We ran scalar-relativistic r2SCAN on an isolated neutral Sc–Y atom pair (most stable electronic state found within the spin-unrestricted approach) and found that its number of spin-up minus spin-down electrons with the atoms 0.25 Å apart is 2, its number of spin-up minus spin-down electrons with the atoms 0.3 Å apart is 4, its number of spin-up minus spin-down electrons with the atoms 0.35 Å apart is 2, its number of spin-up minus spin-down electrons with the atoms 0.4 Å apart is 2, its number of spin-up minus spin-down electrons with the atoms 0.45 Å apart is 2 and its number of spin-up minus spin-down electrons with the atoms 0.5 Å apart is 2. When an isolated pair of neutral Ti and Ni atoms (lowest electronic state found, spin-unrestricted) is calculated with scalar-relativistic r2SCAN, the number of spin-up minus spin-down electrons with the atoms 1.4 Å apart is 2, the number of spin-up minus spin-down electrons with the atoms 1.5 Å apart is 2, the number of spin-up minus spin-down electrons with the atoms 1.6 Å apart is 2 and the number of spin-up minus spin-down electrons with the atoms 1.8 Å apart is 2. When an isolated pair of neutral Ne and Pt atoms (lowest electronic state found, spin-unrestricted) is calculated with scalar-relativistic ωB97M-V (remark: unlike r2SCAN's), the number of spin-up minus spin-down electrons with the atoms 2 Å apart is 0.00. When an isolated pair of neutral Zn and Mo atoms (lowest electronic state found, spin-unrestricted) is calculated with scalar-relativistic Hartree-Fock (remark: unlike r2SCAN's), the number of spin-up minus spin-down electrons with the atoms 1.6 Å apart is 6. When an isolated pair of neutral He and Y atoms (lowest electronic state found, spin-unrestricted) is calculated with scalar-relativistic r2SCAN, the number of spin-up minus spin-down electrons with the atoms 0.7 Å apart is 3, the number of spin-up minus spin-down electrons with the atoms 0.8 Å apart is 3, the number of spin-up minus spin-down electrons with the atoms 0.9 Å apart is 3 and the number of spin-up minus spin-down electrons with the atoms 1 Å apart is 1. We ran scalar-relativistic Hartree-Fock on an isolated neutral Li–Si atom pair (most stable electronic state found within the spin-unrestricted approach) (remark: unlike r2SCAN's) and found that its number of spin-up minus spin-down electrons with the atoms 0.4 Å apart is 3 and its number of spin-up minus spin-down electrons with the atoms 0.45 Å apart is 3. We ran scalar-relativistic LDA on an isolated neutral Ga–Cs atom pair (most stable electronic state found within the spin-unrestricted approach) (remark: unlike r2SCAN's) and found that its number of spin-up minus spin-down electrons with the atoms 0.35 Å apart is 2 and its number of spin-up minus spin-down electrons with the atoms 0.4 Å apart is 2. When an isolated neutral B–Sc atom pair (most stable electronic state found within the spin-unrestricted approach) is calculated with scalar-relativistic LDA (remark: unlike r2SCAN's), the number of spin-up minus spin-down electrons with the atoms 0.15 Å apart is 0.00 and the number of spin-up minus spin-down electrons with the atoms 0.2 Å apart is 0.00. We ran scalar-relativistic r2SCAN on an isolated neutral Cs–Re atom pair (most stable electronic state found within the spin-unrestricted approach) (remark: spin-contaminated, so the true ground state's may differ) and found that its number of spin-up minus spin-down electrons with the atoms 0.7 Å apart is 2, its number of spin-up minus spin-down electrons with the atoms 1.8 Å apart is 0.00 and its number of spin-up minus spin-down electrons with the atoms 2 Å apart is 0.00. We ran scalar-relativistic r2SCAN on an isolated neutral Na–Zr atom pair (most stable electronic state found within the spin-unrestricted approach) and found that its number of spin-up minus spin-down electrons with the atoms 1.1 Å apart is 1, its number of spin-up minus spin-down electrons with the atoms 1.2 Å apart is 3, its number of spin-up minus spin-down electrons with the atoms 1.3 Å apart is 3, its number of spin-up minus spin-down electrons with the atoms 1.4 Å apart is 3, its number of spin-up minus spin-down electrons with the atoms 1.5 Å apart is 3 and its number of spin-up minus spin-down electrons with the atoms 1.6 Å apart is 3. When an isolated neutral Sb–Pt atom pair (most stable electronic state found within the spin-unrestricted approach) is calculated with scalar-relativistic ωB97M-V (remark: unlike r2SCAN's), the number of spin-up minus spin-down electrons with the atoms 0.6 Å apart is 3 and the number of spin-up minus spin-down electrons with the atoms 1.2 Å apart is 1. When an isolated neutral H–Ru atom pair (most stable electronic state found within the spin-unrestricted approach) is calculated with scalar-relativistic ωB97M-V (remark: unlike r2SCAN's), the number of spin-up minus spin-down electrons with the atoms 0.05 Å apart is 1, the number of spin-up minus spin-down electrons with the atoms 0.07 Å apart is 1, the number of spin-up minus spin-down electrons with the atoms 0.1 Å apart is 1, the number of spin-up minus spin-down electrons with the atoms 0.125 Å apart is 1, the number of spin-up minus spin-down electrons with the atoms 0.15 Å apart is 1 and the number of spin-up minus spin-down electrons with the atoms 0.2 Å apart is 1. We ran scalar-relativistic r2SCAN on an isolated neutral Si–Sb atom pair (most stable electronic state found within the spin-unrestricted approach) and found that its number of spin-up minus spin-down electrons with the atoms 1.3 Å apart is 1, its number of spin-up minus spin-down electrons with the atoms 1.4 Å apart is 1, its number of spin-up minus spin-down electrons with the atoms 1.5 Å apart is 1, its number of spin-up minus spin-down electrons with the atoms 1.6 Å apart is 1, its number of spin-up minus spin-down electrons with the atoms 1.8 Å apart is 1 and its number of spin-up minus spin-down electrons with the atoms 2 Å apart is 1. We ran scalar-relativistic LDA on an isolated neutral Fe–Pb atom pair (most stable electronic state found within the spin-unrestricted approach) (remark: unlike r2SCAN's) and found that its number of spin-up minus spin-down electrons with the atoms 0.4 Å apart is 0.00, its number of spin-up minus spin-down electrons with the atoms 1.2 Å apart is 0.00 and its number of spin-up minus spin-down electrons with the atoms 1.4 Å apart is 0.00. We ran scalar-relativistic Hartree-Fock on an isolated pair of neutral P and Ta atoms (lowest electronic state found, spin-unrestricted) (remark: unlike r2SCAN's) and found that its number of spin-up minus spin-down electrons with the atoms 0.25 Å apart is 2, its number of spin-up minus spin-down electrons with the atoms 1 Å apart is 4, its number of spin-up minus spin-down electrons with the atoms 1.1 Å apart is 4, its number of spin-up minus spin-down electrons with the atoms 1.2 Å apart is 4, its number of spin-up minus spin-down electrons with the atoms 1.5 Å apart is 4 and its number of spin-up minus spin-down electrons with the atoms 1.8 Å apart is 2. When an isolated pair of neutral Ti atoms (lowest electronic state found, spin-unrestricted) is calculated with scalar-relativistic r2SCAN, the number of spin-up minus spin-down electrons with the atoms 0.5 Å apart is 0.00, the number of spin-up minus spin-down electrons with the atoms 0.6 Å apart is 0.00, the number of spin-up minus spin-down electrons with the atoms 0.7 Å apart is 0.00, the number of spin-up minus spin-down electrons with the atoms 0.8 Å apart is 0.00, the number of spin-up minus spin-down electrons with the atoms 0.9 Å apart is 2 and the number of spin-up minus spin-down electrons with the atoms 1.6 Å apart is 2. When an isolated neutral V–Se atom pair (most stable electronic state found within the spin-unrestricted approach) is calculated with scalar-relativistic CCSD(T) (remark: less sure, as one determinant describes the pair poorly; unlike r2SCAN's), the number of spin-up minus spin-down electrons with the atoms 1.2 Å apart is 3. When an isolated neutral Ta–W atom pair (most stable electronic state found within the spin-unrestricted approach) is calculated with scalar-relativistic LDA (remark: unlike r2SCAN's), the number of spin-up minus spin-down electrons with the atoms 0.45 Å apart is 3 and the number of spin-up minus spin-down electrons with the atoms 0.5 Å apart is 3. When an isolated neutral Fe–Rh atom pair (most stable electronic state found within the spin-unrestricted approach) is calculated with scalar-relativistic r2SCAN, the number of spin-up minus spin-down electrons with the atoms 0.25 Å apart is 3, the number of spin-up minus spin-down electrons with the atoms 0.3 Å apart is 1, the number of spin-up minus spin-down electrons with the atoms 0.35 Å apart is 3, the number of spin-up minus spin-down electrons with the atoms 0.4 Å apart is 3, the number of spin-up minus spin-down electrons with the atoms 0.45 Å apart is 3 and the number of spin-up minus spin-down electrons with the atoms 0.5 Å apart is 3. We ran scalar-relativistic r2SCAN on an isolated neutral Y–Ag atom pair (most stable electronic state found within the spin-unrestricted approach) and found that its number of spin-up minus spin-down electrons with the atoms 0.3 Å apart is 2, its number of spin-up minus spin-down electrons with the atoms 0.35 Å apart is 2, its number of spin-up minus spin-down electrons with the atoms 0.45 Å apart is 2, its number of spin-up minus spin-down electrons with the atoms 0.6 Å apart is 4, its number of spin-up minus spin-down electrons with the atoms 0.7 Å apart is 2 and its number of spin-up minus spin-down electrons with the atoms 0.8 Å apart is 2. When an isolated pair of neutral Mn and Lu atoms (lowest electronic state found, spin-unrestricted) is calculated with scalar-relativistic Hartree-Fock (remark: unlike r2SCAN's), the number of spin-up minus spin-down electrons with the atoms 1.8 Å apart is 4. We ran scalar-relativistic ωB97M-V on an isolated neutral Sr–Sb atom pair (most stable electronic state found within the spin-unrestricted approach) (remark: unlike r2SCAN's) and found that its number of spin-up minus spin-down electrons with the atoms 0.3 Å apart is 3. When an isolated neutral Na–Kr atom pair (most stable electronic state found within the spin-unrestricted approach) is calculated with scalar-relativistic r2SCAN, the number of spin-up minus spin-down electrons with the atoms 1.8 Å apart is 1, the number of spin-up minus spin-down electrons with the atoms 2 Å apart is 1, the number of spin-up minus spin-down electrons with the atoms 2.2 Å apart is 1, the number of spin-up minus spin-down electrons with the atoms 2.4 Å apart is 1, the number of spin-up minus spin-down electrons with the atoms 2.6 Å apart is 1 and the number of spin-up minus spin-down electrons with the atoms 2.8 Å apart is 1. When an isolated neutral Cd–Hf atom pair (most stable electronic state found within the spin-unrestricted approach) is calculated with scalar-relativistic r2SCAN, the number of spin-up minus spin-down electrons with the atoms 0.4 Å apart is 4, the number of spin-up minus spin-down electrons with the atoms 0.45 Å apart is 4, the number of spin-up minus spin-down electrons with the atoms 0.5 Å apart is 4, the number of spin-up minus spin-down electrons with the atoms 0.6 Å apart is 6, the number of spin-up minus spin-down electrons with the atoms 0.7 Å apart is 4 and the number of spin-up minus spin-down electrons with the atoms 0.8 Å apart is 4. When an isolated neutral Si–W atom pair (most stable electronic state found within the spin-unrestricted approach) is calculated with scalar-relativistic MP2 (remark: unlike r2SCAN's), the number of spin-up minus spin-down electrons with the atoms 1 Å apart is 0.00, the number of spin-up minus spin-down electrons with the atoms 1.8 Å apart is 2, the number of spin-up minus spin-down electrons with the atoms 2 Å apart is 0.00 and the number of spin-up minus spin-down electrons with the atoms 2.2 Å apart is 0.00. When an isolated neutral B–Cu atom pair (most stable electronic state found within the spin-unrestricted approach) is calculated with scalar-relativistic ωB97M-V (remark: unlike r2SCAN's), the number of spin-up minus spin-down electrons with the atoms 1.3 Å apart is 0.00 and the number of spin-up minus spin-down electrons with the atoms 1.4 Å apart is 0.00. We ran scalar-relativistic r2SCAN on an isolated neutral Se–Os atom pair (most stable electronic state found within the spin-unrestricted approach) and found that its number of spin-up minus spin-down electrons with the atoms 0.35 Å apart is 2, its number of spin-up minus spin-down electrons with the atoms 0.4 Å apart is 2, its number of spin-up minus spin-down electrons with the atoms 0.45 Å apart is 2, its number of spin-up minus spin-down electrons with the atoms 0.5 Å apart is 2, its number of spin-up minus spin-down electrons with the atoms 0.6 Å apart is 2 and its number of spin-up minus spin-down electrons with the atoms 0.7 Å apart is 2. We ran scalar-relativistic r2SCAN on an isolated neutral Mg–La atom pair (most stable electronic state found within the spin-unrestricted approach) and found that its number of spin-up minus spin-down electrons with the atoms 2 Å apart is 1, its number of spin-up minus spin-down electrons with the atoms 2.2 Å apart is 3, its number of spin-up minus spin-down electrons with the atoms 2.4 Å apart is 3, its number of spin-up minus spin-down electrons with the atoms 2.6 Å apart is 3 and its number of spin-up minus spin-down electrons with the atoms 2.8 Å apart is 3. When an isolated neutral Fe–Co atom pair (most stable electronic state found within the spin-unrestricted approach) is calculated with scalar-relativistic LDA (remark: unlike r2SCAN's), the number of spin-up minus spin-down electrons with the atoms 1.3 Å apart is 1, the number of spin-up minus spin-down electrons with the atoms 1.4 Å apart is 3 and the number of spin-up minus spin-down electrons with the atoms 2 Å apart is 5. When an isolated pair of neutral Ar and Rb atoms (lowest electronic state found, spin-unrestricted) is calculated with scalar-relativistic r2SCAN, the number of spin-up minus spin-down electrons with the atoms 1.1 Å apart is 3, the number of spin-up minus spin-down electrons with the atoms 1.2 Å apart is 1, the number of spin-up minus spin-down electrons with the atoms 1.4 Å apart is 1, the number of spin-up minus spin-down electrons with the atoms 1.5 Å apart is 1, the number of spin-up minus spin-down electrons with the atoms 1.6 Å apart is 1 and the number of spin-up minus spin-down electrons with the atoms 1.8 Å apart is 1. We ran scalar-relativistic MP2 on an isolated neutral Co–Sn atom pair (most stable electronic state found within the spin-unrestricted approach) (remark: less sure, as one determinant describes the pair poorly; unlike r2SCAN's) and found that its number of spin-up minus spin-down electrons with the atoms 1.2 Å apart is 3, its number of spin-up minus spin-down electrons with the atoms 1.8 Å apart is 3 and its number of spin-up minus spin-down electrons with the atoms 2.2 Å apart is 3. When an isolated neutral Al–Hf atom pair (most stable electronic state found within the spin-unrestricted approach) is calculated with scalar-relativistic MP2 (remark: unlike r2SCAN's), the number of spin-up minus spin-down electrons with the atoms 0.6 Å apart is 1 and the number of spin-up minus spin-down electrons with the atoms 1.1 Å apart is 1.